Calculated properties

Task: estimate the r²SCAN on HSE06 geometries result for the P–vacancy complex (P(Si)–V(C)) in 3C-SiC (3C polytype, charge +2, spin 1/2, about C3v symmetry, nucleus: Si with 4 C at 1.87 to 1.91 Å, 3.03 Å from the atom with the most spin, mean of 3 alike).
Answer: site spin magnetisation (Voronoi-cell integration) 0.017 electrons

Q: What does hybrid DFT (HSE06) give for Ag on Si's site in α-quartz SiO2 [P3221] (net spin 1 μB at charge 0 and 0 μB at charge -1) (remark: a lower electronic state was found; such values missed their lab check)?
A: The full width at half maximum of the emission band at 0 K for electron capture at charge 0 is 0.49 eV and the emission linewidth at 0 K for hole capture by the -1 charge state is 0.51 eV.

Task: estimate the G0W0 from r²SCAN + r²SCAN relaxation energies result for interstitial W in cubic La2O3 [Ia-3] (remark: a lower state may be missing; spin-orbit coupling matters here, and is left out; less sure for a partly filled d or f shell; r2SCAN misplaces the host's 4f levels; the host's gap may be too narrow; not converged with the cell's size; not checked against measurements).
Answer: (+/0) level relative to the valence band maximum 4.01 eV

Q: What does hybrid DFT (HSE06) give for the Zn–Zn complex (Zn(Al)–Zn(Al)) in 2H-AlN (charge -1, spin 1/2, about Cs symmetry, nucleus: Al with 4 N at 1.86 to 1.90 Å, 1.86 Å from the atom with the most spin, mean of 2 alike)?
A: The e²qQ/h of ²⁷Al is 2.96 MHz, the nuclear quadrupole coupling asymmetry η is 0.78, the site spin magnetisation (Voronoi-cell integration) is -0.001 electrons, the integrated s spin density inside the atomic PAW sphere is -0.003 electrons, the spin-up minus spin-down p occupation in the atom's PAW sphere is -0.004 electrons and the d-orbital spin population in the atom's PAW sphere is 0.003 electrons.